DFT results

crystal, space group, lab value, method, result
Mg2Ga2PN5, Cmc2_1, -, r²SCAN+rVV10, magnetic moment per atom 0.0 Bohr magnetons per atom
zinc-blende gallium arsenide, -, "formation enthalpy -17 kcal/mol, or -0.369 eV/atom (298 K)", DFT-r2SCAN, formation enthalpy -0.5 eV per atom